the (112) In3SrZn surface (I4mm) was studied in r²SCAN (remark: on the Zn side of (112), N next to Sr and Zn, H to In, Sr and Zn), where its adsorption energy ΔE_ads of NH3 dissociated into neighboring fragments, calculated with r2SCAN equals -0.51 eV. the (31-2) N5Y4Zr surface (C2/m) was studied in r²SCAN (remark: on (31−2), N next to Y, H to N), where its adsorption energy ΔE_ads of NH3 dissociated into neighboring fragments, calculated with r2SCAN equals -0.98 eV. Within r²SCAN, the (0001) surface of NaGdGa4 (P-6m2) (remark: on the Na side of (0001), N next to Na, H to Ga) is found to have an adsorption energy ΔE_ads of NH3 dissociated into neighboring fragments, calculated with r2SCAN of -0.33 eV. Within r²SCAN, the (10-14) surface of ZrNbC2 (R-3m) (remark: on (10−14), N next to Zr, H to C) is found to have an adsorption energy ΔE_ads of NH3 dissociated into neighboring fragments, calculated with r2SCAN of -0.32 eV. Within r²SCAN, the (10-14) ordered Hf0.5Zr0.5C surface (R-3m) (remark: on (10−14), N next to Hf, H to C) is found to have an adsorption energy ΔE_ads of NH3 dissociated into neighboring fragments, calculated with r2SCAN of -0.49 eV. the (110) N3NbSc2 surface (I4/mmm) was studied in r²SCAN (remark: on (110), N next to Nb, H to N), where its adsorption energy ΔE_ads of NH3 dissociated into neighboring fragments, calculated with r2SCAN equals -0.43 eV. the (010) GdHg5 surface (Cmmm) was studied in r²SCAN (remark: on (010), N next to Hg, H to Gd and Hg), where its adsorption energy ΔE_ads of NH3 dissociated into neighboring fragments, calculated with r2SCAN equals 1.02 eV. Within r²SCAN, the (110) InMoZr2 surface (P4/mmm) (remark: on (110), next to Mo and Zr) is found to have an adsorption energy ΔE_ads of NH3 dissociated into neighboring fragments, calculated with r2SCAN of -2.53 eV. the (001) Hf2MoTl surface (P4/mmm) was studied in r²SCAN (remark: on the Hf side of (001), N next to Hf, H to Hf and Mo), where its adsorption energy ΔE_ads of NH3 dissociated into neighboring fragments, calculated with r2SCAN equals -2.39 eV. the (10-11) FeN3Sr3 surface (P63/m) was studied in r²SCAN (remark: on (10−11), N next to Sr, H to N), where its adsorption energy ΔE_ads of NH3 dissociated into neighboring fragments, calculated with r2SCAN equals -1.48 eV. the (011) As4Ni6P2Sr3 surface (Immm) was studied in r²SCAN (remark: on (011), N next to Sr, H to P), where its adsorption energy ΔE_ads of NH3 dissociated into neighboring fragments, calculated with r2SCAN equals 0.17 eV. The (102) surface of ScSnO (P4/nmm) was studied in r²SCAN (remark: on (102), N next to Sc and Sn, H to Sc), where its adsorption energy ΔE_ads of NH3 dissociated into neighboring fragments, calculated with r2SCAN equals -1.46 eV. Within r²SCAN, the (001) AlBa2Si surface (Amm2) (remark: on the second side of (001), N next to Ba, H to Si) is found to have an adsorption energy ΔE_ads of NH3 dissociated into neighboring fragments, calculated with r2SCAN of -1.01 eV. The (010) surface of Ca2AlGe2 (Ibam) was studied in r²SCAN (remark: on (010), N next to Ca, H to Ge), where its adsorption energy ΔE_ads of NH3 dissociated into neighboring fragments, calculated with r2SCAN equals -0.62 eV. Within r²SCAN, the (131) surface of HoNiSi2 (Cmcm) (remark: on (131), N next to Ho and Ni, H to Ho, Ni and Si) is found to have an adsorption energy ΔE_ads of NH3 dissociated into neighboring fragments, calculated with r2SCAN of -1.04 eV. The (10-11) surface of BaCuGa (P-6m2) was studied in r²SCAN (remark: on the Ga side of (10−11), N next to Ba, H to Ba, Cu and Ga), where its adsorption energy ΔE_ads of NH3 dissociated into neighboring fragments, calculated with r2SCAN equals -1.33 eV. the (100) Fe3Mo6N2Ni surface (P21) was studied in r²SCAN (remark: on (100), N next to Mo, H to Fe and Mo), where its adsorption energy ΔE_ads of NH3 dissociated into neighboring fragments, calculated with r2SCAN equals -2.84 eV. Within r²SCAN, the (001) Fe2Ge3Mn surface (Cmmm) (remark: on the MnFe2Ge side of (001), next to Fe and Mn) is found to have an adsorption energy ΔE_ads of NH3 dissociated into neighboring fragments, calculated with r2SCAN of -0.81 eV. the (021) Co3Dy3Zn surface (Cmcm) was studied in r²SCAN (remark: on (021), next to Co and Dy), where its adsorption energy ΔE_ads of NH3 dissociated into neighboring fragments, calculated with r2SCAN equals -1.94 eV. the (103) N2ScTi2 surface (Immm) was studied in r²SCAN (remark: on (103), next to Sc and Ti), where its adsorption energy ΔE_ads of NH3 dissociated into neighboring fragments, calculated with r2SCAN equals -2.41 eV. the (010) Ho2PSe surface (Pmmn) was studied in r²SCAN (remark: on (010), next to Ho), where its adsorption energy ΔE_ads of NH3 dissociated into neighboring fragments, calculated with r2SCAN equals -0.40 eV.